With HSE06@PBE, we obtain for a neutral oxygen vacancy (site 2 of 2) in Au₄CaSrO₈ [I4̄] (28-atom cell) a computed widest gap near the Fermi level of 2.237 eV and a computed gap between filled and empty levels of 2.237 eV.

With PET-OMat-S (machine-learned potential), we obtain for GeSi₃ [Pmn2₁] a volume of 21.1 Å³ per atom.

Calculations on the (001) face of Ge-III (7.0 Å film, hydrogen-capped) with HSE06@PBE yield an electron affinity of 3.36 eV.

With PET-OMat-S (machine-learned potential), we obtain for a neutral silicon vacancy (site 2 of 2) in SnSi₂Ge₃ [P3m1] (24-atom cell, from the pure elements) a formation energy of 2.12 eV.